With r2SCAN, we obtain for Ag2HgI4 in P-42m a hole mass (harmonic mean over directions) of 0.520 m_e. With vdW-DF3-opt2, we obtain for trigonal Hg2S3Se3Zn4 in P3m1 (uniaxially strained by +2% along [0001], zero transverse strain) a calculated smallest direct gap of 0.219 eV. With WC, we obtain for monoclinic BiLaNa2S4 in P2/m (uniaxially strained by +1.5% along [100], zero transverse strain) a calculated band gap of 1.85 eV. With HISS+SOC, we obtain for rhombohedral ordered AlAs0.8Sb0.2 in R3m a calculated band gap of 1.18 eV. Calculations on orthorhombic InV2Zn5 in C222 with PET-OMat-S (machine-learned potential) yield a shear modulus (Hill average) of 14.57 GPa, a Young's modulus (Hill average) of 40.99 GPa, a Poisson's ratio (Hill average) of 0.407, a longitudinal speed of sound in a polycrystal of 3.618 km/s, a transverse speed of sound in a polycrystal of 1.435 km/s and an elastic Debye temperature of 192.3 K. With LDA, we obtain for SnGe3S8 in C2/m (remark: doubtful) a mean electron effective mass of 0.40 m_e. With MACE-MPA-0+D3(BJ) (machine-learned potential), we obtain for monoclinic Al2GeO8Sc2 in C2/m a bulk modulus of 157 GPa. With r2SCAN, we obtain for rhombohedral CaGaIrMg in R3m a formation energy of -0.41 eV/atom.